According to DFT (r2SCAN), IrBeAl intermetallic (space group Fdd2, no. 43) has a magnetic moment of 0.00 μB/atom.

At the HSE06+D3 level, GeSbH4Cl3 (space group P1, no. 1) shows a volume of 18.5 Å³ per atom.